Calculated properties

Formula; Space group; System; Functional; Result
zinc-blende gallium mononitride; #216; +2% biaxial strain in the (110) plane; BEEF-vdW; "energy relative to the unstrained cell 10.63 meV/atom; mean in-plane stress, positive in tension 7.079 GPa"
Sn3S4Se2; C2/m; -1.5% uniaxial strain along [010]; rVV10; "energy relative to the unstrained cell 1.664 meV/atom; uniaxial stress, positive in tension -1.450 GPa"
GaAlPAs; #160; -2% uniaxial strain along [0001]; rSCAN; "energy relative to the unstrained cell 4.208 meV/atom; uniaxial stress, positive in tension -3.097 GPa"
CsRb2At3; P-3m1; +1% biaxial strain in the (0001) plane, other dimensions held; DFT (r2SCAN); "energy relative to the unstrained cell 0.701 meV/atom; mean in-plane stress, positive in tension 0.193 GPa"
HfTi2SiC4; #156; -0.8% biaxial strain in the (0001) plane; DFT (r2SCAN); "energy relative to the unstrained cell 1.435 meV/atom; mean in-plane stress, positive in tension -2.238 GPa"
Na2LaO6I; #148; +2% biaxial strain in the (11-20) plane, other dimensions held; DFT (PBEsol); "energy relative to the unstrained cell 7.046 meV/atom; mean in-plane stress, positive in tension 3.878 GPa"
GeBiTe2Se; C2; +1% biaxial strain in the (001) plane; rVV10; "energy relative to the unstrained cell 1.296 meV/atom; mean in-plane stress, positive in tension 0.624 GPa"
AlBN2; R3m; +1.5% uniaxial strain along [0001], other dimensions held; DFT (PBEsol); "energy relative to the unstrained cell 3.775 meV/atom; uniaxial stress, positive in tension 9.921 GPa"
VFe4AlSi2; #166; -2.25% biaxial strain in the (10-10) plane, other dimensions held; r2SCAN+rVV10; "energy relative to the unstrained cell 23.25 meV/atom; mean in-plane stress, positive in tension -16.54 GPa"
MgAs2O6; #162; -0.8% uniaxial strain along [11-20]; SevenNet-l3i5 (machine-learned potential); "energy relative to the unstrained cell 0.531 meV/atom; uniaxial stress, positive in tension -2.033 GPa"
In4BAs2PSb2; Cm; -2.4% biaxial strain in the (001) plane, other dimensions held; DFT (r2SCAN); "energy relative to the unstrained cell 14.33 meV/atom; mean in-plane stress, positive in tension -3.759 GPa"
GaAl2PAs2; #119; +1% uniaxial strain along [001]; DFT (r2SCAN); "energy relative to the unstrained cell 0.582 meV/atom; uniaxial stress, positive in tension 0.872 GPa"